Computed values

- Ta10Te5Se13 in Cm, no. 8: r2SCAN+rVV10 shear modulus of elasticity 47 GPa, Young's modulus 115 GPa
- Ac4GaN5 in Cmc2_1, no. 36: DFT-HSE06 computed band gap 1.54 eV